DFT results

We ran HISS on the (100) face of Y3Ge2 (P4/mbm, no. 127) (7.5 Å thick layer) (remark: doubtful: it includes the strain energy of another functional's geometry) and found that its E_surf is 1.32 J m⁻². When the (100) face of Mg2Pd2In3 (C2/m, no. 12) (9.1 Å thick layer) is calculated with MS1 (remark: doubtful: it includes the strain energy of another functional's geometry), the E_surf is 0.94 J m⁻². When the (001) face of Au2SnBi (Pmmn, no. 59) (7.8 Å thick layer) is calculated with DFT-PBEsol, the E_surf is 0.51 J m⁻². When the (110) face of Al3PAs2 (Cmc21, no. 36) (11.9 Å thick layer) is calculated with DFT-r2SCAN, the E_surf is 0.85 J m⁻². We ran DFT-PBEsol on the (10-10) surface of Rh2Au3Zn4 (P-3m1) (11.1 Å film) and found that its E_surf is 1.67 J m⁻². We ran PET-OMat-S (machine-learned potential) on the (100) face of Ni3Cu4 (C2/m, no. 12) (5.4 Å thick layer) and found that its E_surf is 2.07 J m⁻². We ran DFT-PBEsol on the (100) face of SrRuIrSi2 (I-4m2, no. 119) (12.5 Å thick layer) and found that its E_surf is 1.95 J m⁻². We ran PET-MAD-S 1.6 (machine-learned potential) on the (001) face of SrGeN2 (P21/c, no. 14) (13.1 Å thick layer) and found that its E_surf is 1.29 J m⁻². When the (110) face of AgBi3O4Br2 (Amm2, no. 38) (3.9 Å thick layer) is calculated with DFT-r2SCAN (remark: doubtful: it includes the strain energy of another functional's geometry), the E_surf is 0.51 J m⁻². When the (11-20) face of Ge4S2SeTe (R3m, no. 160) (3.9 Å thick layer) is calculated with DFT-r2SCAN, the E_surf is 0.17 J m⁻². When the (100) face of InGaSSe (P2/m, no. 10) (18.9 Å thick layer) is calculated with DFT (LDA) (remark: doubtful: it includes the strain energy of another functional's geometry), the E_surf is 0.56 J m⁻². We ran DFT (LDA) on the (110) surface of USb (Pm-3m) (7.8 Å film) (remark: doubtful: it includes the strain energy of another functional's geometry) and found that its E_surf is 1.09 J m⁻². We ran AM05 on the (001) surface of GeTe2 (C2/c) (20.1 Å film) (remark: doubtful: it includes the strain energy of another functional's geometry) and found that its E_surf is 0.31 J m⁻². We ran DFT-r2SCAN on the (110) face of YSc2In2N5 (I4/mmm, no. 139) (4.6 Å thick layer) and found that its E_surf is 1.04 J m⁻². We ran r2SCAN-L on the (110) surface of AlVO4 (Cmcm) (13.6 Å film) (remark: doubtful: it includes the strain energy of another functional's geometry) and found that its E_surf is 1.49 J m⁻². We ran mBEEF on the (001) face of WAl (Fd-3m, no. 227) (10.9 Å thick layer) and found that its E_surf is 2.70 J m⁻². We ran DFT-HSE06 on the (001) surface of TaIrO4 (C2/m) (12.7 Å film) and found that its E_surf is 1.22 J m⁻². When the (010) face of Ca3Pd2Sn3 (C2/m, no. 12) (11.5 Å thick layer) is calculated with DFT-HSE06 (remark: doubtful: it includes the strain energy of another functional's geometry), the E_surf is 1.13 J m⁻². We ran HSEsol on the (110) face of CaMgAgGa (F-43m, no. 216) (7.3 Å thick layer) (remark: doubtful: it includes the strain energy of another functional's geometry) and found that its E_surf is 0.80 J m⁻². We ran DFT-r2SCAN on the (110) face of Ru2AlSi (P4/mmm, no. 123) (6.2 Å thick layer) and found that its E_surf is 2.27 J m⁻². We ran HSEsol on the (110) face of ZrTiPdIn (P4mm, no. 99) (8.5 Å thick layer) (remark: doubtful: it includes the strain energy of another functional's geometry) and found that its E_surf is 1.56 J m⁻². When the (110) face of Sr4CaTe5 (I4/mmm, no. 139) (6.6 Å thick layer) is calculated with DFT-r2SCAN, the E_surf is 0.32 J m⁻². We ran r2SCAN+SOC on the (010) face of HfTi2N2 (Immm, no. 71) (4.1 Å thick layer) (remark: doubtful: it includes the strain energy of another functional's geometry) and found that its E_surf is 2.02 J m⁻². When the (110) face of FeCo2Ni2 (I4mm, no. 107) (5.2 Å thick layer) is calculated with DFT-PBEsol, the E_surf is 2.86 J m⁻².